Calculated properties

VRu2Ir [P1] by r²SCAN (remark: metallic, and in good metals electrons carry most of the heat) -> bulk over shear modulus 1.86, longitudinal sound speed 6.31 km/s, transverse sound speed 3.53 km/s, mean sound speed 3.93 km/s, Debye temperature 491 K, minimum lattice thermal conductivity 1.3 W/(m K)
C₇Cs₃Cu₂N₇S₇Sr [I4̄2m, #121] by r2SCAN shifted to the HSE06 gap -> refractive index at 589 nm (across c) 1.96, refractive index at 589 nm (along c) 1.78; vs measured: C7Cs3Cu2N7S7Sr (tetragonal): refractive index 1.8525 (single crystal, at 589 nm, in the basal plane), refractive index 1.6982 (single crystal, at 589 nm, along c)
Bi₂GaRb₃ [Ibam, #72] by r2SCAN+rVV10 -> field gradient Vzz (Ga) 0.71 ×10²¹ V/m², field gradient's asymmetry (Ga) 0.24, quadrupole coupling size (Ga) 2.92 MHz, highest NQR line (Ga) 1.47 MHz, field gradient Vzz (Bi) -58.5 ×10²¹ V/m², field gradient's asymmetry (Bi) 0.36
Heusler GaNi₂Zr by r²SCAN -> states at the Fermi level per eV per atom of its element (Ni 3d) 0.86, states at the Fermi level per eV per atom of its element (Zr 4d) 0.85, states at the Fermi level per eV per atom of its element (Ga 4s) 0.026, states at the Fermi level per eV per atom of its element (Ga 4p) 0.41
In₂IrPd [Fm3̄m, #225] by r²SCAN -> interband ε2 (0.5 eV) 32, interband ε2 (0.75 eV) 26, interband ε2 (1 eV) 8.9, interband ε2 (1.25 eV) 7.2, interband ε2 (1.5 eV) 7.4, interband ε2 (2 eV) 9.9
D022 NbAl3 [I4/mmm] by r²SCAN -> absorption of a small sphere in water (400 to 700 nm) 6.3 μm²/μm³, absorption of a small sphere in water (700 to 1350 nm) 1.7 μm²/μm³
Nb₂NiSi₂ [Immm, #71] by r²SCAN -> shear modulus 136 GPa, Young's modulus 337 GPa, Poisson ratio 0.24, density 7.07 g/cm³, hydrostatic bulk modulus 216 GPa, universal anisotropy index 0.10
KLi₂NaO₈S₂ [P2₁2₁2₁, #19] by r²SCAN -> r2SCAN gap without the coupling 6.19 eV
Ag₈Cr [I4/mmm, #139] by r²SCAN -> net magnetic moment 0.5 μB/atom
AgCa₂Zn₁₆ [R3m, #160] by r²SCAN -> field gradient Vzz (Ag) 3.31 ×10²¹ V/m², field gradient's asymmetry (Ag) 0.00
Ca2MgPd5Ga2 [P4/mbm] by r²SCAN -> absorption of a small sphere in water (400 to 700 nm) 28 μm²/μm³, absorption of a small sphere in water (700 to 1350 nm) 4.6 μm²/μm³
FeMnV₆ [Pm3̄, #200] by r²SCAN -> net magnetic moment 0.2 μB/atom